HISS predicts that In on Si's site near the interface of SiO2 on Si(001) (at a depth of 3.6 Å in the Si from interface 1) (remark: one site in one model; shallow levels aren't counted) has a q(E_F = E_VBM), Si of 0.00 e and a stable charge state at the Si CBM of -1 e.